Calculated properties

Sc/Nb co-doped tetragonal ZrO₂ (P42/nmc) with 6.25% Sc and 6.25% Nb on the cation sites (stress-free, one quasi-random Zr28Sc2Nb2O64 cell) was studied in r2SCAN+rVV10 (remark: not checked against measurements), where its shortest edge length of the pseudo-cubic unit cell equals 5.070 angstrom, its pseudocubic lattice parameter bpc, with apc ≤ bpc ≤ cpc equals 5.075 angstrom and its largest pseudocubic lattice parameter equals 5.200 angstrom.

vacancy-compensated Sc-doped Hf₀.₅Zr₀.₅O₂ (monoclinic, P21/c) with 6.25% Sc on cation sites and 1.56% vacancies on O sites (clamped to the polar phase's (001) plane at +2% biaxial strain, in its own lowest orientation, one quasi-random Hf15Zr15Sc2O63 cell) was studied in DFT (LDA) (remark: not checked against measurements), where its shortest edge length of the pseudo-cubic unit cell equals 5.091 angstrom, its pseudocubic lattice parameter bpc, with apc ≤ bpc ≤ cpc equals 5.096 angstrom and its largest pseudocubic lattice parameter equals 5.291 angstrom.

Hf₀.₅Zr₀.₅O₂ + 6.25 at.% Ti (cation basis), orthorhombic Pbca, antipolar (clamped to the polar phase's (111) plane at 0% biaxial strain, in its own lowest orientation, one quasi-random Hf15Zr15Ti2O64 cell) was studied in DFT-r2SCAN (remark: not checked against measurements), where its shortest edge length of the pseudo-cubic unit cell equals 5.014 angstrom, its pseudocubic lattice parameter bpc, with apc ≤ bpc ≤ cpc equals 5.069 angstrom and its largest pseudocubic lattice parameter equals 5.245 angstrom.

Hf₀.₅Zr₀.₅O₂:Sc,W (6.25 and 3.12 cat%, respectively) in the monoclinic P21/c phase (stress-free, one quasi-random Zr15Hf14Sc2WO64 cell) was studied in DFT-PBEsol (remark: not checked against measurements), where its shortest edge length of the pseudo-cubic unit cell equals 5.104 angstrom, its pseudocubic lattice parameter bpc, with apc ≤ bpc ≤ cpc equals 5.184 angstrom and its largest pseudocubic lattice parameter equals 5.276 angstrom.

Within r2SCAN+rVV10, ZrO₂ in the tetragonal P42/nmc structure with Ca replacing 3.12% of the cations, charge-balanced by vacancies on 1.56% of the O sites (clamped to the polar phase's (111) plane at 0% biaxial strain, in its own lowest orientation, one quasi-random Zr31CaO63 cell) (remark: not checked against measurements) is found to have a shortest edge length of the pseudo-cubic unit cell of 5.095 angstrom, a pseudocubic lattice parameter bpc, with apc ≤ bpc ≤ cpc of 5.096 angstrom and a largest pseudocubic lattice parameter of 5.202 angstrom.

monoclinic (P21/c) ZrO2 with Ba on 3.12% of the cation sites and Ta on 6.25% of the cation sites (stress-free, one quasi-random Zr29Ta2BaO64 cell) was studied in r2SCAN+rVV10 (remark: not checked against measurements), where its shortest edge length of the pseudo-cubic unit cell equals 5.140 angstrom, its pseudocubic lattice parameter bpc, with apc ≤ bpc ≤ cpc equals 5.246 angstrom and its largest pseudocubic lattice parameter equals 5.284 angstrom.

vacancy-compensated Pb-doped ZrO₂ (monoclinic, P21/c) with 6.25% Pb on cation sites and 3.12% vacancies on O sites (stress-free, one quasi-random Zr30Pb2O62 cell) was studied in DFT-PBEsol (remark: not checked against measurements), where its shortest edge length of the pseudo-cubic unit cell equals 5.133 angstrom, its pseudocubic lattice parameter bpc, with apc ≤ bpc ≤ cpc equals 5.207 angstrom and its largest pseudocubic lattice parameter equals 5.331 angstrom.

monoclinic (P21/c) Hf0.5Zr0.5O2 with Lu on 6.25% of the cation sites and Ta on 6.25% of the cation sites (stress-free, one quasi-random Hf14Zr14Lu2Ta2O64 cell) was studied in DFT (LDA) (remark: not checked against measurements), where its shortest edge length of the pseudo-cubic unit cell equals 5.069 angstrom, its pseudocubic lattice parameter bpc, with apc ≤ bpc ≤ cpc equals 5.161 angstrom and its largest pseudocubic lattice parameter equals 5.227 angstrom.

Within r2SCAN+rVV10, ZrO₂ in the tetragonal P42/nmc structure with Sb replacing 18.8% of the cations, charge-balanced by vacancies on 4.69% of the O sites (stress-free, one quasi-random Zr26Sb6O61 cell) (remark: not checked against measurements; the tetragonal cell is distorted, and is tetragonal only on average) is found to have a shortest edge length of the pseudo-cubic unit cell of 5.137 angstrom, a pseudocubic lattice parameter bpc, with apc ≤ bpc ≤ cpc of 5.145 angstrom and a largest pseudocubic lattice parameter of 5.244 angstrom.

Within DFT-r2SCAN, HfO₂ in the antipolar Pbca phase with Si substituting on 3.12% of cation sites and uncompensated V_O on 3.12% of O sites (stress-free, one quasi-random Hf31SiO62 cell) (remark: not checked against measurements) is found to have a shortest edge length of the pseudo-cubic unit cell of 4.991 angstrom, a pseudocubic lattice parameter bpc, with apc ≤ bpc ≤ cpc of 5.069 angstrom and a largest pseudocubic lattice parameter of 5.233 angstrom.

Within r2SCAN+rVV10, vacancy-compensated Mg-doped ZrO₂ (monoclinic, P21/c) with 6.25% Mg on cation sites and 3.12% vacancies on O sites (stress-free, one quasi-random Zr30Mg2O62 cell) (remark: not checked against measurements) is found to have a shortest edge length of the pseudo-cubic unit cell of 5.143 angstrom, a pseudocubic lattice parameter bpc, with apc ≤ bpc ≤ cpc of 5.183 angstrom and a largest pseudocubic lattice parameter of 5.309 angstrom.

Within DFT (LDA), (Ga, Sc)-codoped Hf₀.₅Zr₀.₅O₂ in the antipolar Pbca structure (3.12% and 3.12% cation substitution, respectively, with compensating vacancies at 1.56% of O sites) (stress-free, one quasi-random Hf15Zr15GaScO63 cell) (remark: not checked against measurements) is found to have a shortest edge length of the pseudo-cubic unit cell of 4.964 angstrom, a pseudocubic lattice parameter bpc, with apc ≤ bpc ≤ cpc of 5.018 angstrom and a largest pseudocubic lattice parameter of 5.180 angstrom.

Within r2SCAN+rVV10, monoclinic (P21/c) HfO₂ where La and Ge occupy 12.5% and 6.25% of the cation sites and compensating vacancies occupy 3.12% of the O sites (stress-free, one quasi-random Hf26La4Ge2O62 cell) (remark: not checked against measurements; the monoclinic phase is strongly distorted) is found to have a shortest edge length of the pseudo-cubic unit cell of 5.149 angstrom, a pseudocubic lattice parameter bpc, with apc ≤ bpc ≤ cpc of 5.166 angstrom and a largest pseudocubic lattice parameter of 5.354 angstrom.

polar orthorhombic (Pca21) Hf₀.₅Zr₀.₅O₂ with Al on 6.25% of the cation sites and compensating vacancies on 1.56% of the O sites (clamped to the polar phase's (001) plane at -1% biaxial strain, in its own lowest orientation, one quasi-random Hf15Zr15Al2O63 cell) was studied in DFT-r2SCAN (remark: not checked against measurements), where its shortest edge length of the pseudo-cubic unit cell equals 4.980 angstrom, its pseudocubic lattice parameter bpc, with apc ≤ bpc ≤ cpc equals 5.094 angstrom and its largest pseudocubic lattice parameter equals 5.208 angstrom.

Within DFT-PBEsol, vacancy-compensated Lu-doped Hf₀.₅Zr₀.₅O₂ (monoclinic, P21/c) with 6.25% Lu on cation sites and 1.56% vacancies on O sites (clamped to the polar phase's (111) plane at 0% biaxial strain, in its own lowest orientation, one quasi-random Hf15Zr15Lu2O63 cell) (remark: not checked against measurements; the monoclinic phase is strongly distorted) is found to have a shortest edge length of the pseudo-cubic unit cell of 5.082 angstrom, a pseudocubic lattice parameter bpc, with apc ≤ bpc ≤ cpc of 5.187 angstrom and a largest pseudocubic lattice parameter of 5.384 angstrom.

antipolar orthorhombic (Pbca) HfO₂ co-doped with 12.5 cat.% Ga and 12.5 cat.% Nb (stress-free, one quasi-random Hf24Ga4Nb4O64 cell) was studied in DFT (LDA) (remark: not checked against measurements), where its shortest edge length of the pseudo-cubic unit cell equals 4.904 angstrom, its pseudocubic lattice parameter bpc, with apc ≤ bpc ≤ cpc equals 4.965 angstrom and its largest pseudocubic lattice parameter equals 5.129 angstrom.